HSE06+SOC run on Hg0.0625Zn0.9375S0.375Te0.625/Cd0.5625Mg0.4375S0.6875Te0.3125 on InP(001) finished: Ec(Cd0.5625Mg0.4375S0.6875Te0.3125) - Ec(Hg0.0625Zn0.9375S0.375Te0.625) = -0.306 eV, Ev(Hg0.0625Zn0.9375S0.375Te0.625) - Ev(Cd0.5625Mg0.4375S0.6875Te0.3125) = 0.434 eV, theoretical band gap Eg of Hg0.0625Zn0.9375S0.375Te0.625 = 1.700 eV, theoretical band gap Eg of Cd0.5625Mg0.4375S0.6875Te0.3125 = 1.828 eV
HSE06+SOC run on InP0.625As0.375–InP0.25As0.75 heterointerface on a (001) InP0.625As0.375 substrate finished: Ec(InAs0.75P0.25) - Ec(InAs0.375P0.625) = -0.173 eV, Ev(InAs0.375P0.625) - Ev(InAs0.75P0.25) = -0.207 eV, theoretical band gap Eg of InP0.625As0.375 = 0.940 eV, theoretical band gap Eg of InP0.25As0.75 = 0.559 eV
a dielectric-dependent hybrid+SOC run on AgNbO3–NaNbO3 heterointerface on a (001) NaNbO3 substrate (remark: this method failed a lab check: barrier for electrons) finished: Ec(NaNbO3) - Ec(AgNbO3) = 0.323 eV
a dielectric-dependent hybrid+SOC run on β-Al1.25In0.25Ga0.5O3–β-Ga1.75Al0.25O3 heterointerface on a (010) β-Ga2O3 substrate finished: Ec(β-Ga1.75Al0.25O3) - Ec(β-Al1.25In0.25Ga0.5O3) = -0.502 eV, theoretical band gap Eg of β-Al1.25In0.25Ga0.5O3 = 5.919 eV, theoretical band gap Eg of β-Ga1.75Al0.25O3 = 5.240 eV
a dielectric-dependent hybrid+SOC run on β-Ga1.25Al0.75O3–β-Ga0.5Al1.5O3 heterointerface on a (001) β-Ga0.5Al1.5O3 substrate finished: Ec(β-Ga0.5Al1.5O3) - Ec(β-Ga1.25Al0.75O3) = 0.744 eV, theoretical band gap Eg of β-Ga1.25Al0.75O3 = 6.108 eV, theoretical band gap Eg of β-Ga0.5Al1.5O3 = 7.041 eV
HSE06+SOC run on Mg0.125Cd0.125Zn0.75O–Zn0.9375Cd0.0625O heterointerface on a (0001) In0.1875Al0.8125N substrate finished: Ec(Cd0.0625Zn0.9375O) - Ec(Mg0.125Cd0.125Zn0.75O) = 0.002 eV, theoretical band gap Eg of Mg0.125Cd0.125Zn0.75O = 2.380 eV, theoretical band gap Eg of Zn0.9375Cd0.0625O = 2.266 eV
a dielectric-dependent hybrid+SOC run on β-Ga1.5Al0.5O3–β-In0.25Al0.75GaO3 heterointerface on a (−201) β-In0.25Al0.75GaO3 substrate finished: Ec(β-In0.25Al0.75GaO3) - Ec(β-Ga1.5Al0.5O3) = 0.197 eV, theoretical band gap Eg of β-Ga1.5Al0.5O3 = 5.390 eV, theoretical band gap Eg of β-In0.25Al0.75GaO3 = 5.516 eV
HSE06+SOC run on CdSe–ZnTe0.6875Se0.3125 heterointerface on a (001) Zn0.8125Mg0.1875Te substrate finished: Ec(ZnSe0.3125Te0.6875) - Ec(CdSe) = 0.946 eV, Ev(CdSe) - Ev(ZnSe0.3125Te0.6875) = -0.663 eV, theoretical band gap Eg of CdSe = 1.360 eV, theoretical band gap Eg of ZnTe0.6875Se0.3125 = 1.643 eV